Computed values

According to r2SCAN+rVV10, BiP6F3 (No. 2) has an energy above competing phases of 47 meV/atom and a cohesive energy of 3.67 eV/atom.
At the r2SCAN level, Na2(N3)F (No. 166) shows a net moment of 0.00 μB/atom.
At the r2SCAN+rVV10 level, Eu3SnI8 (P-3m1) shows a volume of 42.8 Å³/atom.
At the B3LYP level, Cd2VO3(PO4) (Cm) shows an energy of formation of -2.14 eV/atom.